aqueous [Zn(C5H10NO2S)(H2O)3]⁺, octahedral, singlet, ligand bound by 1 amine N, 1 carboxyl O and 1 thioether S; ligand, in any protonation state: L-methioninate
functional: B3LYP-D4/C-PCM with no outer waters
bond length from Zn to the ligand's carboxyl O: 2.097 Å
bond length from Zn to the ligand's amine N: 2.107 Å
bond length from Zn to the ligand's thioether S: 2.558 Å
shortest bond length from Zn to water: 2.149 Å
longest bond length from Zn to water: 2.191 Å